DFT results

single O atom inserted into amorphous Ni₅₅W₄₅, single periodic cell, highest barrier point of the easiest cell-spanning diffusion path, surrounded by Ni at 1.85 Å and three W at 2.01, 2.10, 2.25 Å, static energies without ZPE | RPBE on rescaled r2SCAN geometries (remark: not checked against measurements; the glass itself settled at a site, which makes this unsure; a cell of the glass isn't fully settled; the settled glass's own saddles weren't calculated, which makes the barrier unsure; a most stable site has a host atom moved to another place, and a lower one may have been missed; for H in metallic glasses such barriers are mostly above the measured ones; a learned potential made the glass) | activation energy of diffusion 2.06 eV
single C atom inserted into amorphous TiSi, single periodic cell, highest barrier point of the easiest cell-spanning diffusion path, surrounded by Si at 1.89 Å and three Ti at 1.99, 2.00, 2.08 Å, static energies without ZPE | RPBE on rescaled r2SCAN geometries (remark: not checked against measurements; a site's energy may be too low, if the glass itself settled; a most stable site has a host atom moved to another place, and a lower one may have been missed; for H in metallic glasses such barriers are mostly above the measured ones; a learned potential made the glass) | activation energy of diffusion 2.14 eV